Simulation summary

* Ca2PbZrO6 [Fm-3m]: HSE06@PBE calculated bandgap energy 4.57 eV